First-principles data

| Formula | Symmetry | Case | Method | Seebeck coefficient at 600 K (doping 1e+18 per cm³) [μV/K] | Seebeck coefficient at 600 K (doping 1e+19 per cm³) [μV/K] | Seebeck coefficient at 600 K (doping 1e+20 per cm³) [μV/K] |
|---|---|---|---|---|---|---|
| AgInS2 | Pna21 | electrons | r2SCAN + SOC | -340 | -160 | -52 |